Simulation summary

Compound; Symmetry; Case; Functional; Cell volume per atom [Å³/atom]
Al8NiZr2; No. 123; -; HSEsol; 16.1
GaScYN3; No. 156; +0.5% uniaxial strain parallel to [1-100]; LDA; 11.3
In4NP2As; No. 38; -; PET-OMAD-S (machine-learned potential); 23.3
BaAg2SiS4; I-42m; -; PBEsol; 22.1